Calculations on Sc2S3(001) on ZnAl2S4(110) with r²SCAN+rVV10 with HSE06 band edges yield a valence offset (film less substrate) of 0.94 eV and a conduction offset (film less substrate) of -0.54 eV.

Calculations on a GaN/AlxGa1−xN (x = 0.1875) heterostructure, coherently strained to (0001)-oriented GaN with HSE06 + SOC (remark: this method failed a lab check: barrier for holes) yield a hole barrier from the first layer into the second of 0.148 eV.

With r²SCAN+rVV10 with HSE06 band edges, we obtain for TiO2(110) (P42/mnm) on cubic CdSe(110) a valence offset (film less substrate) of -2.34 eV and a conduction offset (film less substrate) of -0.35 eV.

With r²SCAN+rVV10, we obtain for P-4m2 AlInP2(100) [zincblende (110)] on F-43m ZnSe(110) a work of separation of 1.66 J/m², a shortest distance across of 2.31 Å and an interface dipole of 0.13 eV.

Calculations on Pnma Sr2Si(001) on P-4m2 InGaP2(001) [zincblende (100)] with r²SCAN+rVV10 yield a work of separation of 1.38 J/m², a shortest distance across of 2.39 Å and an interface dipole of -2.19 eV.

Calculations on RbAgO(101) covered by Pd2B(101) with r²SCAN+rVV10 (remark: this method failed a lab check: work of separation) yield a work of separation of 0.94 J/m².

Calculations on amorphous Nb0.6Ga0.4O2.1 on 4H-SiC with r²SCAN with hybrid band edges (remark: a learned potential made the glass) yield a hole barrier of 2.631 eV.

Calculations on SrF2(111) covered by LuMg(110) with r²SCAN+rVV10 (remark: this method failed a lab check: work of separation) yield a work of separation of 0.80 J/m².

With r2SCAN, we obtain for the c-BN(001)/TiSi interface an interface energy of 3.16 J/m².

With r²SCAN+rVV10 with HSE06 band edges, we obtain for the In(101)/ZnGa2O4(001) (spinel type) interface an electron barrier of 0.51 eV.

Calculations on the SiGe(110)/TiAl interface with r²SCAN with HSE06 band edges (remark: this method failed its lab check) yield an electron barrier of 0.55 eV and a hole barrier of 0.48 eV.

With r²SCAN+rVV10, we obtain for Ba2SnO4(001) covered by Os(10-10) (remark: this method failed a lab check: work of separation) a work of separation of 1.52 J/m².